Task: estimate the r²SCAN+D3(BJ) result for TiSi₄C₅ in P3m1, No. 156.
Answer: formation energy -0.3 eV/atom

Q: What does DFT-PBEsol give for VCuZn₆ in P4/mmm, No. 123?
A: The bulk modulus is 124 GPa.

Task: estimate the DFT (LDA) result for HfAuZn4 in P6/mmm.
Answer: density of states within about 0.2 eV of the Fermi level 0.351 states/eV per atom

Q: What does DFT-r2SCAN give for AlSiP in P3m1 (-1.5% biaxial strain in the (0001) plane)?
A: The lowest optical phonon at the zone centre (negative if imaginary) is 99.06 cm⁻¹, the mean lattice thermal conductivity at 300 K is 94.39 W/(m K), the lattice thermal conductivity across the c axis at 300 K is 97.94 W/(m K), the lattice thermal conductivity along the c axis at 300 K is 87.30 W/(m K) and the mean lattice thermal conductivity at 300 K with a single isotope of each element is 95.76 W/(m K).

Task: estimate the DFT-HSE06 result for AlBAs₂ in P4̄m2, No. 115 (under biaxial strain of +0.75% in the (001) plane).
Answer: lattice constant a 3.680 Å, lattice constant c 10.71 Å, density 4.296 g/cm³, mean distance to the nearest neighbour 2.248 Å, shortest distance from B to its first shell of neighbours 2.164 Å and longest distance from B to its first shell of neighbours 2.164 Å

Task: estimate the SevenNet-l3i5 (machine-learned potential) result for RhCu₅ in P4/mmm, No. 123.
Answer: volume 12 Å³/atom

Task: estimate the vdW-DF2 result for Ca₂In₂S₅ in P3̄m1, No. 164.
Answer: shear modulus (Hill average) 15.83 GPa, Young's modulus (Hill average) 41.06 GPa, elastic constant C11 70.16 GPa, elastic constant C12 27.51 GPa and elastic constant C13 17.50 GPa

Task: estimate the MACE-MPA-0 (machine-learned potential) result for HfW in P2₁/m, No. 11.
Answer: volume 19 Å³/atom